ZnRhBa in P-6m2 by r2SCAN => electric field gradient Vzz at Ba -11.7 ×10²¹ V/m², ηQ(Ba) 0.00, magnitude of CQ(Ba) 66.8 MHz, maximum barium nuclear quadrupole resonance (NQR) frequency 33.4 MHz, electric field gradient Vzz at Rh 4.54 ×10²¹ V/m², ηQ(Rh) 0.00
GaAgBa2Se5 in Cmc2_1 by r²SCAN+rVV10 => electric field gradient Vzz at Ag 9.71 ×10²¹ V/m², ηQ(Ag) 0.17, electric field gradient Vzz at Ga -5.89 ×10²¹ V/m², ηQ(Ga) 0.15, magnitude of CQ(Ga) 24.4 MHz, maximum gallium nuclear quadrupole resonance (NQR) frequency 12.2 MHz
FeBa2N2 in C2/m by r2SCAN => electric field gradient Vzz at Fe -9.51 ×10²¹ V/m², ηQ(Fe) 0.98
CrMg30CuO32 in P4/mmm by r²SCAN+U => electric field gradient Vzz at Cu 5.61 ×10²¹ V/m², ηQ(Cu) 0.00, magnitude of CQ(Cu) 29.9 MHz, maximum copper nuclear quadrupole resonance (NQR) frequency 14.9 MHz, electric field gradient Vzz at Cr -5.61 ×10²¹ V/m², ηQ(Cr) 0.00